Calculated properties

compound  symmetry  method  D(E) averaged from about 0.2 eV below to about 0.2 eV above EF [states/eV per atom]  mean Fermi velocity ⟨vF⟩ [10⁵ m/s]
Ru3V  Pm-3m, #221  LDA (VWN)  1.160  4.476